Calculated properties

| Formula | Symmetry | System | Theory | Remark | Isotropic ⁶⁷Zn hyperfine coupling a [MHz] | Axial ⁶⁷Zn hyperfine coupling b (A∥ = a + 2b) [MHz] |
|---|---|---|---|---|---|---|
| zinc oxide | - | lithium-on-zinc substitution next to a lithium-on-zinc substitution, charge -1, spin 1/2, about C1 symmetry, nucleus: Zn with 4 O at 1.93 to 1.99 Å, 3.55 Å from the atom with the most spin | DD-PBE0 on HSE06 geometries | the isotropic part lacks core polarization | -1.84 | -0.11 |
| alpha-Al2O3 | R-3c | Zn on Al's site next to interstitial H, charge +1, spin 1/2, about C1 symmetry, nucleus: Zn with 4 O at 1.83 to 2.23 Å and 1 H at 2.03 Å, part of the defect, 2.59 Å from the atom with the most spin | HSE | the isotropic part lacks core polarization | -8.58 | 1.20 |